Crystal; System; Method; Remark; net Ru GPC at 100 °C [atoms/nm²]
thermal ALD of Ru on Ru(0001) from Ru(Me-amd)2(CO)2, then O2, then H2; doses: 10 Pa for 2 s then 100 Pa for 10 s then 100 Pa for 10 s, with 5 s purges, Me-amd: N,N'-dimethylacetamidinate; a mean-field microkinetic model on r2SCAN+rVV10//rev-vdW-DF2 (worse than guessing on published processes); "this model missed its lab check; the model has no sink for the precursor's carbon, so any that stays limits growth; no growth of Ru, with solid RuO2 favoured; that may be false, as this functional puts deposition too far uphill"; 0.00